DFT results

an adlayer of CHC on Al-terminated D023-ZrAl3(110) (1.47 nm² cell) was studied in rev-vdW-DF2, where its work function Φ at 0.7 nm⁻² equals 4.10 eV, its Bader net charge per adsorbed species (mean) at 0.7/nm² equals -2.71 e, its work function Φ at 2.7 nm⁻² equals 4.22 eV, its Bader net charge per adsorbed species (mean) at 2.7/nm² equals -2.59 e, its work function Φ at 4.1 nm⁻² equals 4.34 eV and its Bader net charge per adsorbed species (mean) at 4.1/nm² equals -2.52 e.
A free-standing 0.87 nm diameter [0001] nanowire of NbSi2 (P6222) (27 atoms per repeat, as Nb9Si18) was studied in PBEsol on rescaled r²SCAN geometries (remark: this method missed its lab check on elements' work functions; partly reconstructed from the ideal cut), where its workfunction ϕ equals 4.20 eV.
Within rev-vdW-DF2, adsorbed layer of Ni atoms on Al-terminated NiAl(100) (1.0 nm² cell) (remark: lies above a mixture of thinner and denser layers in rev-vdW-DF2) is found to have a work function Φ at 14.1 nm⁻² of 4.95 eV, a Bader net charge per adsorbed species (mean) at 14.1/nm² of -0.88 e, a work function Φ at 16.1 nm⁻² of 4.96 eV and a Bader net charge per adsorbed species (mean) at 16.1/nm² of -0.74 e.
Within PBEsol on rescaled r²SCAN geometries, a free-standing 1.43 nm thick (112) film of Pt2Si (I4/mmm) (7 atomic layers) (remark: this method missed its lab check on elements' work functions) is found to have a workfunction ϕ of 5.35 eV.
F adlayer on the Rh(100) surface (1.16 nm² cell) was studied in rev-vdW-DF2, where its work function Φ at 7.7 nm⁻² equals 6.92 eV, its Bader net charge per adsorbed species (mean) at 7.7/nm² equals -0.56 e, its work function Φ at 10.3 nm⁻² equals 7.23 eV, its Bader net charge per adsorbed species (mean) at 10.3/nm² equals -0.53 e, its work function Φ at 13.8 nm⁻² equals 7.66 eV and its Bader net charge per adsorbed species (mean) at 13.8/nm² equals -0.52 e.
Within RPBE//r²SCAN+rVV10, initially clean Ru(10-10) after adsorption of 13.1 H atoms per nm² (0.92 nm² cell) (remark: r2SCAN+rVV10 missed its lab check on level shifts; r2SCAN+rVV10's magnetism here may be an artefact) is found to have an electronic work function of 5.21 eV and a work function change relative to the unmodified surface of 0.65 eV.
Within RPBE//r²SCAN+rVV10, TiSi2(C54)(001), rearranged from the bare surface, at 0.6 adsorbed S per nm² (1.57 nm² cell) (remark: a rebuilt layer, which a real surface needn't reach) is found to have an electronic work function of 4.33 eV and a work function change relative to the unmodified surface of 0.03 eV.
A free-standing (001) slab, 2.95 nm thick, of niobium arsenide (NbAs) (I41md) (20 atomic layers, unlike faces with the top one Nb-terminated, with 8.3 H atoms/nm² adsorbed in an ordered layer on the top face) was studied in RPBE on rescaled r²SCAN geometries (remark: this method missed its lab check on elements' work functions), where its mean work function φ (upper and lower surfaces) equals 4.98 eV.